Calculated properties

amorphous Ta2O5 with a surface OH concentration of 4.7 per nm², reaction O-H* + O-Zr(C5H5)(NMe2)2* → (O)2Zr(C5H5)(NMe2)* + HNMe2 (later ligand exchange; following O-H* + ZrCp(NMe2)3 → O-Zr(C5H5)(NMe2)2* + HNMe2; the grafted Zr is bonded to one O of the surface; one surface proton has also moved), A = 1.27 nm² per surface cell by r2SCAN+rVV10 (remark: one patch of a glass that a learned potential made; the saddle covers only a later part of the step; the saddle may be that of another motion; the starting surface has a lower form) => R(H-N) in the transition-state geometry, new bond 1.03 Å, R(Zr-O) in the transition-state geometry, new bond 3.28 Å, TS bond length of the O–H bond that is cleaved 1.98 Å, TS bond length of the Zr–N bond that is cleaved 2.35 Å, lower limit of the transition-state imaginary frequency 37 1/cm
a-InGaZnO4 obtained at a quenching rate of 3 K ps⁻¹, O atom (bonded to 1 In, 1 Ga and 2 Zn; 2.82 Å from the defect) (the lower in coupling of 2 such) at an O vacancy with one H 3.7 Å away (charge -1; as H on metal; the missing O was bonded to 1 In, 1 Ga and 2 Zn; the metals nearest to the vacant site are Ga at 1.2 Å, Ga at 1.7 Å, Ga at 2.8 Å, Zn at 3.0 Å and In at 3.3 Å) by DFT (r2SCAN) (remark: such values missed their lab check; a learned potential made the glass; it may ionize in a larger cell; metals trap two of the electrons, and in HSE06 such forms are almost never as stable as charge +1; the sign means little, as η is near 1) => C_Q (e²qQ/h) of ¹⁷O -1.35 MHz, quadrupolar asymmetry 1
amorphous ternary oxide containing indium and gallium in a mole ratio of 1 to 2, In atom (bonded to 6 O; 3.91 Å from the defect) at interstitial H (charge -1; as a hydroxyl; nearest metals Ga at 2.4 Å, Ga at 2.5 Å, Ga at 2.5 Å, In at 2.9 Å and Ga at 3.2 Å) by DFT (r2SCAN) (remark: such values missed their lab check, which had only other elements; a learned potential made the glass; metals trap two of the electrons, and in HSE06 such forms are almost never as stable as charge +1) => ¹¹⁵In NMR quadrupolar coupling parameter C_Q -161 MHz, quadrupolar asymmetry 0.37
cubic In2O3, selenium on the oxygen site, overall spin moment 0 μB when the defect charge is +4, 1 μB when it is +3 by DFT (r2SCAN) (remark: it has rearranged away from the named sites; one charge is never the lowest (negative U); from an extrapolated curve; such barriers missed their lab check, and real ones can be far lower) => classical electron trapping barrier from configuration-coordinate potential energy curves, defect charge +4 before capture 0.20 eV, activation barrier for capture of an electron at charge +4, Marcus model 0.16 eV
3C-SiC (#216), copper on the silicon site, 3C polytype, charge +1, spin 1, about C3v symmetry, nucleus: Si with 4 C at 1.87 to 1.90 Å, 3.13 Å from the atom with the most spin, mean of 3 alike by r2SCAN on HSE06 geometries => spin-up minus spin-down electron count in the atom's Voronoi cell 0.005 electrons
precursor complex in the gas-phase ligand metathesis of Sn(CH3)Cl with Al(CH3)3 giving Sn(CH3)2 and Al(CH3)2Cl, in the singlet electronic state by PBE0-D3(BJ)//ωB97X-D3(BJ) (remark: not checked against measurements) => H − H(separated reactants) at 298 K -47.0 kJ mol⁻¹
B1 PbSe, aluminum at an interstitial site, μ_Al = 0 eV referenced to elemental Al by r2SCAN+rVV10 with HSE06 band edges + a hydrogenic model with r2SCAN's band mass (remark: a lower state may be missing; not checked against measurements) => defect formation energy at the valence band maximum (q = +2) -0.16 eV, defect formation energy at the valence band maximum (q = +1) 0.55 eV, defect formation energy at the valence band maximum (q = 0) 1.27 eV
the gas-phase dissociative electron attachment e⁻ + WCp2H2 → WCpH2 + Cp⁻ by CCSD(T)//ωB97X-D3(BJ) (remark: not checked against measurements; some of this molecule's thresholds have a large triples correction; a ground state's spin is unsure) => thermochemical threshold at 0 K 3.88 eV